Computed values

With HSE06 on r2SCAN geometries, we obtain for an H atom (neighbours Zn at 1.60 Å (which has 4 O), Zn at 1.68 Å (2 O); nearest O at 2.60 and 2.82 Å) at an O vacancy holding one H (charge -1; as H on metal; the missing O was bonded to 2 In and 2 Zn; nearest metals Zn at 1.7 Å, Zn at 1.9 Å, In at 2.4 Å, Zn at 2.5 Å and Ga at 3.2 Å) in amorphous multicomponent oxide with In, Ga and Zn cations in a mole ratio of 3:1:1 (remark: such values missed their lab check, which had only other elements; a learned potential made the glass; it may ionize in a larger cell; metals trap two of the electrons, and in HSE06 such forms are almost never as stable as charge +1; includes a lasting rearrangement of the glass) a quadrupolar coupling C_Q(²H) of 0.104 MHz and an electric field gradient asymmetry parameter of 0.05.
Calculations on the reaction Zr-O-H* + GaMe3 → Zr-O-GaMe2* + CH4 (next cycle's ligand exchange; following O-H* + ZrCl4 → O-ZrCl3* + HCl and then O-ZrCl3* + H2O → O-ZrCl2(OH)* + HCl and then O-ZrCl2(OH)* + H2O → O-ZrCl(OH)2* + HCl and then O-ZrCl(OH)2* + H2O → O-Zr(OH)3* + HCl; the grafted Zr is bonded to one O and one OH of the surface) on hydroxylated α-cristobalite SiO₂(101) (single silanols, 4.9 OH/nm²) (1.63 nm² cell) with rev-vdW-DF2//r2SCAN+rVV10 (remark: not checked against measurements) yield an energy of adsorption of the unreacted species (exothermic taken as negative) of -0.76 eV, a final-state energy with the by-product desorbed, referenced to the isolated reactants of -1.38 eV, an E(separated products) − E(separated reactants) at the best site found of -1.51 eV, a reaction energy from isolated reactants to adsorbed products (before desorption) of -1.48 eV and a desorption energy of the gas-phase product of 0.10 eV.
With PBEsol, we obtain for the band of the C-C stretch of CH3 bonded to C (mixed with the skeletal bend at SiH2 bonded to N and O; bend of OH bonded to Ga and In; the 4th highest in wavenumber of 4 such; one mode per cell) at the reacting site before the step O-SiH2(NHtBu)* + H2O → O-SiH2(OH)* + tBuNH2 (earlier: SiH2(NHtBu)2 binds at O-H and loses NHtBu as tBuNH2) on amorphous InGaZnO₄ surface model (OH coverage = 6.9 nm⁻²) (1.2 nm² cell) (remark: not checked against measurements; one small patch, and a learned potential made the glass) an IR intensity per cell with the field normal to the surface of 1.6 km/mol.
With r2SCAN with HSE06 band edges, we obtain for Zn in an interstitial position in ordered Ga₀.₇₅Al₀.₂₅P (space group P-43m, #215) (an ordered alloy) (remark: a lower state may be missing; the guest may have taken a host atom's site; such peaks were too low in GaN) an emission maximum assuming radiative hole capture by a center of charge 0 of 0.58 eV.
With HSE06 ΔSCF on r2SCAN+rVV10 geometries, we obtain for a C atom (in C5H7O2; bonded to H and 2 C, and to C of the surface) of reacted acetylacetone (enol) (split into C5H7O2 (on C) and H (on C)) on hydrogen-free diamond(100) (2×1) symmetric-dimer surface (coverage 0.99 per nm²) (remark: other products may be lower) a C 1s core-level binding energy (CLBE, from the surface's pre-adsorption vacuum level, aligned to one measured peak) of 290.49 eV and a XPS chemical shift of C 1s from the substrate component of -0.51 eV.
With r2SCAN-D4//ωB97X-D3(BJ), we obtain for the gas-phase dissociative ionization e⁻ + Co(NH2)(cod) → Co(NH2) + cod⁺ + 2 e⁻ (cod: 1,5-cyclooctadiene) (remark: not checked against measurements) a thermodynamic threshold energy at 0 K of 10.70 eV.
Calculations on the aqueous cleavage of the In-N bond of InCl2(H2O)-NH2 (a cluster model of InN) by acid hydrolysis with H3O⁺ (3 further explicit waters, etchant at 1 mol/L, hydrolysis) with LC-ωPBE-D3(BJ)/SMD//B3LYP-D4 (remark: this method missed its lab check; includes the metal's uptake of water; the metal may hold too few waters) yield a G_rel of the product complex (25 °C, reference: infinitely separated reactants) of -9.0 kJ/mol.
Calculations on gaseous RhCp(SMe2) (name: (cyclopentadienyl)(dimethyl sulfide)rhodium) with G0W0@ωB97X-D3(BJ)//ωB97X-D3(BJ) (remark: not checked against measurements; a ground state's spin is unsure) yield a binding energy of the occupied level numbered 1 from the HOMO, degenerate sets counted once of 6.1 eV, a binding energy of the occupied level numbered 2 from the HOMO, degenerate sets counted once of 6.3 eV, a binding energy of the occupied level numbered 3 from the HOMO, degenerate sets counted once of 6.9 eV, a binding energy of the occupied level numbered 4 from the HOMO, degenerate sets counted once of 7.5 eV, a binding energy of the occupied level numbered 5 from the HOMO, degenerate sets counted once of 7.7 eV and a binding energy of the occupied level numbered 6 from the HOMO, degenerate sets counted once of 7.8 eV.
With r²SCAN, we obtain for In on Hf's site near the interface of amorphous HfO2 on amorphous In3GaZn2O8 (1.2 Å into the amorphous HfO2 from interface 2, at a site bonded to 6 O) (remark: one site in one model; a metastable level in HSE06; involves a charge at which the stack's own anions bond to each other; the same calculation in HSE06 missed its lab check) an E(+1/0) − E_V, with E_V of amorphous In₃GaZn₂O₈ of 0.44 eV.
With HSE06//r2SCAN+rVV10, we obtain for the removal of one surface atom as TiF4(g) on anatase TiO₂(001) fluorinated with 4.7 terminal F nm⁻², plus 1.6 HF nm⁻² adsorbed (1.28 nm² cell) (remark: not checked against measurements; a rebuilt layer, which a real surface needn't reach; an upper bound) a removal energy at the easiest site found, with any ligands taken from the surface of 2.57 eV.
With rev-vdW-DF2, we obtain for an ordered monolayer of the alcohol C4H10O (R-OH → RO* + H*, R = butyl, H* on a surface anion) on clean rutile SnO₂ (110) surface (2.33 molecules per nm², 1 per cell) (remark: this kind of calculation missed its lab check; sensitive to the slab's thickness; such tilts were far too large) an angle between the chain axis and the surface normal of 79 degrees.
Calculations on the removal of one surface atom as PO(g) on O-adsorbed InP(110) (θ = 0.7 O/nm², initially adsorbate-free surface) (1.47 nm² cell) with rev-vdW-DF2//r2SCAN+rVV10 (remark: not checked against measurements; an upper bound; this coverage is unstable against its neighbours, or a lower structure was missed) yield a removal energy at the easiest site found, with any ligands taken from the surface of 2.94 eV.
Calculations on one impact of a neutral 25 eV Ar atom on hydroxylated α-Al₂O₃(0001) with 15.3 bridging OH per nm² (incident along the normal, on a line that passes 1.44 Å from H 0.8 Å above the top and 0.95 Å from O at the top, slab at 0 K, depths below the host's highest atom, negative above it) with r2SCAN molecular dynamics (remark: the total energy wasn't well conserved; one trajectory, not a mean) yield a potential energy change ΔV at 265.1 fs along the trajectory of 6.83 eV.
With HSE06 ΔSCF on r2SCAN geometries, we obtain for Cl on S's site next to a vacancy of Zn in zinc-blende ZnS (space group F-43m) (charge -1, atom: S with 3 Zn at 2.26 to 2.27 Å, 2.2 Å from the defect) (remark: such values missed their lab check, which had only other elements) an E_B(S 2p) − E_B(S 2p, perfect crystal) of -1.27 eV.
With rev-vdW-DF2, we obtain for an adlayer of CH on Al-terminated Ni2Al3(10-11) (1.21 nm² cell) (remark: not checked against measurements) an adsorbate formation energy averaged over the layer, 0.8 nm⁻², with chemical potentials set by CH₄(g) and H₂(g) of 0.09 eV, an adsorbate formation energy averaged over the layer, 4.1 nm⁻², with chemical potentials set by CH₄(g) and H₂(g) of 0.22 eV, an adsorbate formation energy averaged over the layer, 5.0 nm⁻², with chemical potentials set by CH₄(g) and H₂(g) of 0.44 eV, an adsorbate formation energy averaged over the layer, 5.8 nm⁻², with chemical potentials set by CH₄(g) and H₂(g) of 0.58 eV and an adsorbate formation energy averaged over the layer, 8.3 nm⁻², with chemical potentials set by CH₄(g) and H₂(g) of 0.89 eV.
With LDA on r2SCAN+rVV10 geometries, we obtain for a RuAl(110)/Pca2_1-Hf₀.₅Zr₀.₅O₂(001)/RuAl(110) heterostructure under short-circuit boundary conditions (8 cation planes thick, ordered alloy, CsCl-type RuAl strained to fit the film, abrupt single-domain model, polarization counted from cubic fluorite, with 1 O removed for each outermost cation at its top interface) (remark: not checked against measurements) an excess energy of the P↑ state over the P↓ state of 0.39 J/m2.
Calculations on Sr on the Ga site in GaN (charge -1, atom: Ga with 4 N at 1.88 to 1.98 Å, 3.2 Å from the defect) with r²SCAN yield a Ga Bader charge q (ground state) of 1.60 e and a defect-induced change in the Bader charge on gallium of -0.01 e.
Calculations on a single H adatom on bare monoclinic ZrO2(-111) with PBEsol (remark: the same calculation in r2SCAN+rVV10 missed its lab check on barriers; it may desorb before it hops) yield a lowest hopping diffusion barrier of 1.491 eV.
Calculations on a V_O–2H complex near the Al₂O₃/4H-SiC(0001) interface (0.8 Å into the amorphous Al2O3 from interface 1, the Si face, (0001), of 4H-SiC against Al2O3) with HSE06 (remark: one site in one model; a lower structure may be missing; not checked against measurements) yield a total binding energy with respect to 2 isolated H atoms (positive = stable), with the charge state held at +2 of 5.91 eV and a binding energy (positive if bound) relative to 2 free H atoms (Fermi level at the VBM of 4H-SiC) of 5.91 eV.
Calculations on the gas-phase dissociative electron attachment e⁻ + Sc(NH2)(OEt)2 → Sc(NH2)(OEt) + OEt⁻ with B2GP-PLYP-D3(BJ)//ωB97X-D3(BJ) (remark: not checked against measurements) yield a thermodynamic threshold energy at 0 K of 3.47 eV.
With harmonic transition-state theory on r2SCAN+rVV10//rev-vdW-DF2, we obtain for the reaction HCOOH* → HCO* + OH* on Ru(0001) precovered with 1.9 (MeCp) per nm² (1.59 nm² cell) (remark: the same calculation in rev-vdW-DF2 missed its lab check on clean surfaces' barriers; any barrier to entering the layer is left out) a log10 γ (reaction probability per gas-phase collision with the surface, no blocking by the layer, 300 °C) of 0.0.
Calculations on an O atom (neighbours Ga at 2.06 Å (which has 4 O), In at 2.18 Å (5 O), In at 2.18 Å (6 O), In at 2.21 Å (6 O); 3.72 Å from the defect) at an O vacancy holding one H (charge -1; as H on metal; the missing O was bonded to 4 In; nearest metals In at 2.0 Å, In at 2.5 Å, In at 2.5 Å, Ga at 2.7 Å and In at 3.2 Å) in amorphous In-Ga-Zn oxide (In:Ga:Zn = 10:1:1) with LAK ΔSCF on r2SCAN geometries (remark: not checked against measurements; a learned potential made the glass; it may ionize in a larger cell; metals trap two of the electrons, and in HSE06 such forms are almost never as stable as charge +1; includes a lasting rearrangement of the glass; without the cell's charged background, about 0.2 eV higher per unit of positive charge) yield an O 1s BE shift vs. mean O BE of the defect-free film of 0.23 eV.
With HSE06 ΔSCF on r2SCAN+rVV10 geometries, we obtain for a C atom (in C4H10AlO; bonded to 3 H and Al) of the adsorbed product of the step AlMe2(OiPr) → AlMe(OiPr)* + Me* on unpassivated germanium (100) in the p(2×2) tilted-dimer structure (coverage 0.78 per nm²) (remark: its lab check passed, but had no case like this; the product may have lower forms) a C 1s core-level binding energy (CLBE, from the surface's pre-adsorption vacuum level, aligned to one measured peak) of 288.60 eV.
With PBEsol on HSE06 geometries, we obtain for a Ti–vacancy defect pair (Ti_Mg–V_O) in MgO (charge +1, spin 1/2, about C2v symmetry, nucleus: O with 6 Mg at 2.07 to 2.11 Å, 4.67 Å from the atom with the most spin, mean of 2 alike) a ¹⁷O isotropic hyperfine coupling constant of 2.35 MHz, a ¹⁷O dipolar hyperfine coupling T (A∥ = a_iso + 2T) of 0.17 MHz, a quadrupolar coupling constant χ of oxygen-17 of -0.28 MHz and a local spin population from Voronoi analysis of -0.002 electrons.